hexagonal Ti (P6<sub>3</sub>/mmc, hexagonal), free-standing 3.94 nm thick (0001) film, 17 atomic layers, 300 K, current along [11-20], by projection on atomic spheres
functional: DFT (r2SCAN)
remark: magnetic here, unlike the bulk, perhaps spuriously; functionals differ widely on its moments
G<sub>layer</sub>/G<sub>total</sub> (ballistic, layer 7 from the top): 5.9 %
G<sub>layer</sub>/G<sub>total</sub> (ballistic, layer 8 from the top): 6.0 %
G<sub>layer</sub>/G<sub>total</sub> (ballistic, layer 9 from the top): 6.1 %
G<sub>layer</sub>/G<sub>total</sub> (ballistic, layer 10 from the top): 6.0 %
G<sub>layer</sub>/G<sub>total</sub> (ballistic, layer 11 from the top): 6.0 %
G<sub>layer</sub>/G<sub>total</sub> (ballistic, layer 12 from the top): 6.1 %

NbAs (I41md), free-standing 2.95 nm thick (001) film, 20 atomic layers, unlike faces with the top one Nb-terminated, with 8.3 N atoms/nm² adsorbed in an ordered layer on the top face, 300 K, current along the less conductive in-plane <100> axis, by projection on atomic spheres
functional: DFT (r2SCAN)
relative contribution of atomic layer 18 from the top (arsenic) to the ballistic conductance: 1.6 %
relative contribution of atomic layer 19 from the top (niobium) to the ballistic conductance: 9.1 %
relative contribution of atomic layer 20 from the top (arsenic) to the ballistic conductance: 8.1 %

hexagonal NTa (P-6m2, hexagonal), free-standing 1.3 nm thick (0001) film, 9 atomic layers, both faces Ta-terminated, with 6.7 F atoms/nm² adsorbed in an ordered layer on the top face, 300 K, current along [11-20], by projection on atomic spheres
functional: DFT (r2SCAN)
remark: a slightly lower magnetic state may exist
proportion of the total ballistic conductance G<sub>bal</sub> in the fluorine adlayer: 0.6 %
relative contribution of atomic layer 1 from the top (tantalum) to the ballistic conductance: 12.5 %
relative contribution of atomic layer 2 from the top (nitrogen) to the ballistic conductance: 0.8 %
relative contribution of atomic layer 3 from the top (tantalum) to the ballistic conductance: 3.9 %
relative contribution of atomic layer 4 from the top (nitrogen) to the ballistic conductance: 0.1 %
relative contribution of atomic layer 5 from the top (tantalum) to the ballistic conductance: 3.4 %

NbP (I41md), free-standing 1.09 nm thick (112) film, 10 atomic layers, unlike faces with the top one Nb-terminated, with 3.4 Cl atoms/nm² adsorbed in an ordered layer on the top face, 300 K, current along [1-10], by projection on atomic spheres
functional: DFT (r2SCAN)
remark: magnetic here, unlike the bulk, perhaps spuriously; functionals differ widely on its moments
relative contribution of atomic layer 6 from the top (phosphorus) to the ballistic conductance: 0.8 %
relative contribution of atomic layer 7 from the top (niobium) to the ballistic conductance: 11.0 %
relative contribution of atomic layer 8 from the top (phosphorus) to the ballistic conductance: 0.7 %
relative contribution of atomic layer 9 from the top (niobium) to the ballistic conductance: 31.6 %
relative contribution of atomic layer 10 from the top (phosphorus) to the ballistic conductance: 1.9 %

hexagonal Si<sub>2</sub>V (P6<sub>2</sub>22, hexagonal), free-standing 1.07 nm thick (10-11) film, 23 atomic layers, both faces Si-terminated and cut 0.60 Å above the next Si layer, 300 K, current along [1-210], by projection on atomic spheres
functional: DFT (r2SCAN)
remark: magnetic here, unlike the bulk, perhaps spuriously; functionals differ widely on its moments
relative contribution of atomic layer 19 from the top (vanadium) to the ballistic conductance: 9.9 %
proportion of the total ballistic conductance G<sub>bal</sub> on the V and Si atoms of plane 20 from the top: 11.2 %
relative contribution of atomic layer 21 from the top (silicon) to the ballistic conductance: 1.8 %
relative contribution of atomic layer 22 from the top (silicon) to the ballistic conductance: 2.3 %
relative contribution of atomic layer 23 from the top (silicon) to the ballistic conductance: 1.2 %

hexagonal MoP (P-6m2, hexagonal), free-standing 0.65 nm thick (11-20) film, 4 atomic layers, with 5.6 F atoms/nm² adsorbed in an ordered layer on the top face, 300 K, current along [0001], by projection on atomic spheres
functional: DFT (r2SCAN)
remark: very sensitive to the Fermi level
proportion of the total ballistic conductance G<sub>bal</sub> in the fluorine adlayer: 3.4 %
proportion of the total ballistic conductance G<sub>bal</sub> on the Mo and P atoms of plane 1 from the top: 35.9 %
proportion of the total ballistic conductance G<sub>bal</sub> on the Mo and P atoms of plane 2 from the top: 18.4 %
proportion of the total ballistic conductance G<sub>bal</sub> on the Mo and P atoms of plane 3 from the top: 16.2 %
proportion of the total ballistic conductance G<sub>bal</sub> on the Mo and P atoms of plane 4 from the top: 26.2 %

TiSi2 (Fddd), free-standing 0.87 nm thick (111) film, with a the shortest axis and c the longest, 14 atomic layers, both faces Si-terminated and cut 0.28 Å above the next Si layer, with 4.4 H atoms/nm² adsorbed in an ordered layer on the top face, 300 K, current along [1-10], by projection on atomic spheres
functional: DFT (r2SCAN)
relative contribution of atomic layer 12 from the top (silicon) to the ballistic conductance: 3.9 %
relative contribution of atomic layer 13 from the top (silicon) to the ballistic conductance: 4.5 %
relative contribution of atomic layer 14 from the top (silicon) to the ballistic conductance: 3.6 %

cubic Al<sub>3</sub>Sc (Pm-3m, cubic), free-standing 2.53 nm diameter [100] nanowire, 120 atoms per repeat, as Al90Sc30, 300 K, current along the wire, by projection on atomic spheres
functional: DFT (r2SCAN)
ballistic conductance projected onto the under-coordinated atoms, normalised to the total: 43.0 %

cubic HfN (Fm-3m, cubic), free-standing 1.69 nm thick (111) film, 13 atomic layers, both faces Hf-terminated, 300 K, current along [10-1], by projection on atomic spheres
functional: DFT (r2SCAN)
remark: magnetic here, unlike the bulk, perhaps spuriously; functionals differ widely on its moments
relative contribution of atomic layer 1 from the top (hafnium) to the ballistic conductance: 15.9 %
relative contribution of atomic layer 2 from the top (nitrogen) to the ballistic conductance: 1.8 %
relative contribution of atomic layer 3 from the top (hafnium) to the ballistic conductance: 5.4 %
relative contribution of atomic layer 4 from the top (nitrogen) to the ballistic conductance: 2.3 %
relative contribution of atomic layer 5 from the top (hafnium) to the ballistic conductance: 15.1 %
relative contribution of atomic layer 6 from the top (nitrogen) to the ballistic conductance: 3.1 %

trigonal Al<sub>3</sub>Pd<sub>2</sub> (P-3m1, trigonal), free-standing 1.9 nm thick (10-10) film, 16 atomic layers, both faces Al-terminated, 300 K, current along [1-210], by projection on atomic spheres
functional: DFT (r2SCAN)
relative contribution of atomic layer 7 from the top (aluminum) to the ballistic conductance: 1.4 %
proportion of the total ballistic conductance G<sub>bal</sub> on the Al and Pd atoms of plane 8 from the top: 9.1 %

orthorhombic IrSi (Pnma, orthorhombic), free-standing 1.07 nm diameter [001] nanowire, 40 atoms per repeat, as Ir20Si20, 300 K, current along the wire, by projection on atomic spheres
functional: DFT (r2SCAN)
ballistic conductance projected onto the under-coordinated atoms, normalised to the total: 69.0 %

cubic Nb (Im-3m, cubic), free-standing 0.7 nm thick (110) film, 3 atomic layers, with 6.4 O atoms/nm² adsorbed in an ordered layer on the top face, 300 K, current along [1-1-1], by projection on atomic spheres
functional: DFT (r2SCAN)
proportion of the total ballistic conductance G<sub>bal</sub> in the oxygen adlayer: 2.0 %
G<sub>layer</sub>/G<sub>total</sub> (ballistic, layer 1 from the top): 33.2 %
G<sub>layer</sub>/G<sub>total</sub> (ballistic, layer 2 from the top): 25.3 %
G<sub>layer</sub>/G<sub>total</sub> (ballistic, layer 3 from the top): 39.4 %